Calculated properties

Task: estimate the HISS + one-dimensional multiphonon theory with HSE06 coupling result for the Ta interstitial (Ta_{i}) in 4H-SiC (total magnetic moment 1 μB for q = +2 and 0 μB for q = +1) (remark: from an extrapolated curve; other routes probably dominate; such values missed their lab check badly, and real capture can be far faster).
Answer: direct nonradiative multiphonon electron capture cross section at T = 300 K, initial charge state +2 7.4e-21 cm²

Q: What does HSE06 + one-dimensional multiphonon theory give for the Mn-vacancy pair (Mn_{Ga}–Vac_{Ga}) in GaN (total magnetic moment 2 μB for q = -1 and 3 μB for q = -2) (remark: the spin is unsure; may be a broken-symmetry spin state; the carrier changes its orbital on the way; from an extrapolated curve; other routes probably dominate; such values missed their lab check badly, and real capture can be far faster)?
A: The direct nonradiative multiphonon electron capture cross section at T = 300 K, initial charge state -1 is 1.6e-21 cm², the direct nonradiative multiphonon electron capture cross section at T = 150 K, initial charge state -1 is 1.9e-22 cm², the direct nonradiative multiphonon electron capture cross section at T = 450 K, initial charge state -1 is 6.8e-21 cm², the nonradiative electron capture coefficient at 300 K, direct multiphonon emission, for a center initially in charge state -1 is 4.2e-14 cm³/s and the activation energy of the electron capture cross-section near 300 K, charge state -1 is 0.09 eV.

Q: What does DD-r2SCAN + one-dimensional multiphonon theory with HSE06 coupling give for the H-H pair (H_{i}–H_{i}) in monoclinic HfO2 in P21/c (total magnetization (μB): 1 for q = +1, 0 for q = 0, metastable minimum for q = 0) (remark: one charge is never the lowest (negative U); a lower electronic state was found; near or past the s-wave limit, so it only shows fast capture; such values missed their lab check badly, and real capture can be far faster)?
A: The direct nonradiative multiphonon electron capture cross section at T = 300 K, initial charge state +1 is 1.5e-12 cm².

Q: What does DD-r2SCAN + one-dimensional multiphonon theory with HSE06 coupling give for the Co interstitial (Co_{i}) in corundum (Al2O3) (total magnetic moment 2 μB for q = +1 and 1 μB for q = 0) (remark: one charge is never the lowest (negative U); from an extrapolated curve; other routes probably dominate; such values missed their lab check badly, and real capture can be far faster)?
A: The direct nonradiative multiphonon electron capture cross section at T = 300 K, initial charge state +1 is 1.7e-22 cm².

Q: What does HISS + one-dimensional multiphonon theory with HSE06 coupling give for the N interstitial (N_{i}) in quartz (SiO2) in P3221 (total magnetization (μB): 1 for q = -2, 0 for q = -3, metastable minimum for q = -2) (remark: one charge is never the lowest (negative U); an unsure charge correction; one vibration describes it poorly; the repulsion is overstated; such values missed their lab check badly, and real capture can be far faster)?
A: The direct nonradiative multiphonon electron capture cross section at T = 300 K, initial charge state -2 is 6.1e-23 cm².

Q: What does r2SCAN + one-dimensional multiphonon theory with HSE06 coupling give for the Ti interstitial (Ti_{i}) in β-Si3N4 in P63/m (total magnetization (μB): 2 for q = 0, 1 for q = -1, metastable minimum for q = 0) (remark: one charge is never the lowest (negative U); depends on where the coupling is taken; such values missed their lab check badly, and real capture can be far faster)?
A: The direct nonradiative multiphonon electron capture cross section at T = 300 K, initial charge state 0 is 1.1e-18 cm².

Q: What does DD-r2SCAN + one-dimensional multiphonon theory with HSE06 coupling give for the F-H pair (F_{i}–H_{i}) in InGaZnO4 in P2/m (no cation disorder, net spin moment per supercell 1 μB in charge state +1 and 0 μB in charge state 0) (remark: the same atoms are lower as another defect; other routes probably dominate; such values missed their lab check badly, and real capture can be far faster)?
A: The direct nonradiative multiphonon electron capture cross section at T = 300 K, initial charge state +1 is 1.4e-19 cm² and the direct NMP hole capture cross section, 300 K, charge state 0 is 2.3e-16 cm².

Q: What does HSE06 + one-dimensional multiphonon theory give for the Ge interstitial (Ge_{i}) in Si (total magnetization (μB): 1 for q = +1, 0 for q = 0, metastable minimum for q = +1) (remark: one charge is never the lowest (negative U); from an extrapolated curve; other routes probably dominate; such values missed their lab check badly, and real capture can be far faster)?
A: The direct nonradiative multiphonon electron capture cross section at T = 300 K, initial charge state +1 is 3.6e-18 cm², the direct nonradiative multiphonon electron capture cross section at T = 150 K, initial charge state +1 is 5.8e-21 cm², the direct nonradiative multiphonon electron capture cross section at T = 450 K, initial charge state +1 is 7.1e-17 cm², the nonradiative electron capture coefficient at 300 K, direct multiphonon emission, for a center initially in charge state +1 is 7.6e-11 cm³/s and the activation energy of the electron capture cross-section near 300 K, charge state +1 is 0.21 eV.

Task: estimate the HSE06 + one-dimensional multiphonon theory result for a N-for-O substitution (N_{O}) in monoclinic Ga2O3 (oxygen site having 4 gallium neighbours, mean distance 2.01 Å, excess of spin-up over spin-down worth 1 μB at charge 0 and 0 μB at charge -1, charge 0 relaxed to a metastable form) (remark: the host also self-traps holes; from an extrapolated curve; near or past the s-wave limit, so it only shows fast capture; such values missed their lab check badly, and real capture can be far faster).
Answer: direct NMP hole capture cross section, 300 K, charge state -1 7.4e-14 cm², direct NMP hole capture cross section, 150 K, charge state -1 1.1e-13 cm², direct NMP hole capture cross section, 450 K, charge state -1 6.7e-14 cm², nonradiative hole capture coefficient at 300 K, direct multiphonon emission, for a centre initially in charge state -1 4.5e-07 cm³/s and thermal activation energy of σ_p near 300 K, hole capture by the defect in charge state -1 -0.01 eV

Q: What does r2SCAN + one-dimensional multiphonon theory with HSE06 coupling give for Zr on La's site in hexagonal La2O3 in P-3m1 (net spin 1 μB at charge 0 and 0 μB at charge -1) (remark: such values missed their lab check badly, and real capture can be far faster)?
A: The direct nonradiative multiphonon electron capture cross section at T = 300 K, initial charge state 0 is 2.2e-15 cm².